aminated monoclinic HfO2(001), with 3.8 bridging NH2 and 3.8 bridging OH per nm², then modified (NH2 replaced by Br: 0.9 per nm²), recoil ejection of Br from the surface, one trajectory with 5.912 eV imparted along the outward normal to Br lying 0.19 Å below the uppermost atom and held to the surface by 1 Br-Hf bond, 1.06 nm² surface cell at 0 K; r2SCAN molecular dynamics; magnetic moment within the Br's atomic spheres (at 14.8 fs): 0.00 μB; magnetic moment within the Br's atomic spheres (at 28.3 fs): 0.00 μB; magnetic moment within the Br's atomic spheres (at 43.3 fs): 0.00 μB; magnetic moment within the Br's atomic spheres (at 58.3 fs): 0.00 μB; magnetic moment within the Br's atomic spheres (at 76.3 fs): 0.00 μB; magnetic moment within the Br's atomic spheres (at 92.8 fs): 0.00 μB